With r2SCAN+rVV10, we obtain for the (010) surface of monoclinic Sr2PbSnO6 (space group P21/c) (8.8 Å film) a specific surface energy of 1.38 J/m2.
Calculations on the (10-11) surface of trigonal lithium hexafluorozirconate (12.6 Å film) with r2SCAN yield a specific surface energy of 0.46 J/m2.
With HSE06, we obtain for the (110) surface of Zr4CoGa (space group P4/mcc) (9.2 Å film) (remark: doubtful: it includes the strain energy of another functional's geometry) a specific surface energy of 1.70 J/m2.
Calculations on the (110) surface of tetragonal Sc5Pd4Zn (space group P4/mmm) (4.6 Å film) with PET-OMat-S (machine-learned potential) yield a specific surface energy of 1.12 J/m2.
With PET-MAD-S 1.6 (machine-learned potential), we obtain for the (100) surface of tetragonal CdZn4S4Se (space group I-4m2) (7.8 Å film) a specific surface energy of 0.48 J/m2.
Calculations on the (101) surface of tetragonal HfTa4Si3 (space group I4/mcm) (11.3 Å film) with r2SCAN yield a specific surface energy of 2.07 J/m2.
With TM, we obtain for the (11-20) surface of trigonal MgHgTe2 (space group P3m1) (4.6 Å film) a specific surface energy of 0.25 J/m2.
With MACE-MPA-0 (machine-learned potential), we obtain for the (11-20) surface of ZnAlAsSe (space group R3m) (4.0 Å film) a specific surface energy of 0.44 J/m2.
Calculations on the (11-20) surface of hexagonal UCuGe (space group P-6m2) (6.1 Å film) with PBEsol yield a specific surface energy of 1.74 J/m2.
Calculations on the (11-20) surface of Mo3Co2NiSi3 (space group P3m1) (3.8 Å film) with r2SCAN yield a specific surface energy of 1.87 J/m2.
With BEEF-vdW, we obtain for the (110) surface of Heusler ZrNi2Ga (space group Fm-3m) (6.4 Å film) a specific surface energy of 1.61 J/m2.
With r2SCAN, we obtain for the (110) surface of tetragonal Pt4AuCu (space group P4/mmm) (7.8 Å film) a specific surface energy of 1.83 J/m2.